| Formula | Space group | System | Theory | Result |
|---|---|---|---|---|
| (11-20) AgGaSbCl surface | #160 | 4.4 Å thick layer | PBE | mean NN distance 2.464 Å; height difference between the highest and lowest nuclei in the film 3.026 Å; shortest interatomic distance d_min 2.375 Å |
| Zn3SiSe | #156 | sheet, number of layers: 1 | r2SCAN+D3(BJ) | mean NN distance 2.436 Å; thickness t measured between outermost atomic centres 3.933 Å; cell parameter a 4.028 Å |